When B2FeV2 (space group Immm) is calculated with r2SCAN, the magnetization M is 0.39 Bohr magnetons per atom. We ran r2SCAN on CuRh5Se8 (space group F-43m) and found that its magnetization M is 0.00 Bohr magnetons per atom. When Sc5Ga3Al (space group P63/mcm) is calculated with r2SCAN, the magnetization M is 0.08 Bohr magnetons per atom. When ClCuF3Rb2 (space group Aea2) is calculated with r²SCAN+U, the magnetization M is 0.14 Bohr magnetons per atom. We ran r2SCAN on Fe2Ir2Rh5 (space group P-1) and found that its magnetization M is 0.00 Bohr magnetons per atom. We ran r2SCAN on Hf3Mn2Si3 (space group Cmcm) and found that its magnetization M is 0.00 Bohr magnetons per atom. When As2CaO8V (space group C2/m) is calculated with r²SCAN+U, the magnetization M is 0.00 Bohr magnetons per atom. When CrCsS4U (space group P-1) is calculated with r²SCAN+rVV10, the magnetization M is 0.71 Bohr magnetons per atom. We ran r2SCAN on Mn2FeNiN (space group P4/mmm) and found that its magnetization M is 2.12 Bohr magnetons per atom. When GdI3 (space group C2/m) is calculated with r²SCAN+rVV10, the magnetization M is 0.00 Bohr magnetons per atom. We ran r2SCAN on La4Si3Zn (space group Pmm2) and found that its magnetization M is 0.00 Bohr magnetons per atom. We ran r2SCAN on LaRhY2 (space group Cmcm) and found that its magnetization M is 0.20 Bohr magnetons per atom. When CoHf3Si3 (space group C2/m) is calculated with r2SCAN, the magnetization M is 0.00 Bohr magnetons per atom. When AgBr8Tl2U (space group P2/m) is calculated with r²SCAN+U, the magnetization M is 0.00 Bohr magnetons per atom. When Fe15Ni (space group Pm-3m) is calculated with r2SCAN, the magnetization M is 2.53 Bohr magnetons per atom. When MnCo2CuN (space group P4/mmm) is calculated with r2SCAN, the magnetization M is 1.33 Bohr magnetons per atom. When CCoY2 (space group Immm) is calculated with r²SCAN+rVV10, the magnetization M is 0.00 Bohr magnetons per atom. When Cl5HgU (space group Imma) is calculated with r²SCAN+rVV10, the magnetization M is 0.00 Bohr magnetons per atom. When Cu3F12LaTl2 (space group P-1) is calculated with r²SCAN+U, the magnetization M is 0.11 Bohr magnetons per atom. We ran r2SCAN on MnPd3 (space group P63/mmc) and found that its magnetization M is 1.26 Bohr magnetons per atom. We ran r2SCAN on In3PtY4 (space group P4/mmm) and found that its magnetization M is 0.00 Bohr magnetons per atom. We ran r²SCAN+rVV10 on C6H10CuN2O6S (space group P-1) and found that its magnetization M is 0.00 Bohr magnetons per atom. We ran r2SCAN on CoCuGeRh (space group F-43m) and found that its magnetization M is 0.00 Bohr magnetons per atom. We ran r²SCAN+rVV10 on Br3ClCuTl2 (space group Immm) and found that its magnetization M is 0.00 Bohr magnetons per atom. When In3Na3Se8U (space group R-3m) is calculated with r²SCAN+rVV10, the magnetization M is 0.00 Bohr magnetons per atom. We ran r2SCAN on LaMg2InSi (space group I4mm) and found that its magnetization M is 0.06 Bohr magnetons per atom. When CuFeNi4 (space group Pmmm) is calculated with r2SCAN, the magnetization M is 0.91 Bohr magnetons per atom. When CsGdSSe (space group P63mc) is calculated with r²SCAN+rVV10, the magnetization M is 0.00 Bohr magnetons per atom. When Np3PuRb4S8 (space group R-3m) is calculated with r²SCAN+rVV10, the magnetization M is 0.56 Bohr magnetons per atom. We ran r2SCAN on SrCu2(SeO3)2Cl2 (space group P21) and found that its magnetization M is 0.00 Bohr magnetons per atom. When Sb3Si3Y10 (space group P-62m) is calculated with r2SCAN, the magnetization M is 0.00 Bohr magnetons per atom. When CdCs2O12U3 (space group R-3m) is calculated with r2SCAN, the magnetization M is 0.10 Bohr magnetons per atom.